First-principles data

When the recoil ejection of WCl from the surface of tungsten (110) (clean starting surface, added chlorine coverage 4.7 nm⁻²) (kick along the outward normal to the group WCl as a whole with ligands that it shared with its neighbours, which has 10 W-W, 1 W-Cl and 2 Cl-W bonds to the surface and whose W lies 1.83 Å below the highest atom, 0.85 nm² cell at 0 K, one trajectory after a recoil of 13.84 eV) is calculated with r2SCAN molecular dynamics, the kinetic energy of WCl along the surface normal at t = 158.89 fs is 1.87 eV, the kinetic energy of WCl along the surface normal at t = 201.78 fs is 1.20 eV and the kinetic energy of WCl along the surface normal at t = 255.19 fs is 0.86 eV.